DFT results

1. HMnOI in Cmc21: PBEsol hole conductivity effective mass (directional harmonic mean) 0.525 m0, largest atomic spin magnetic moment 4.370 Bohr magnetons
2. Cu2BiAlSe4 in I-42m, cell parameters taken from Cu2TlAlSe4: r2SCAN hole conductivity effective mass (directional harmonic mean) 0.504 m0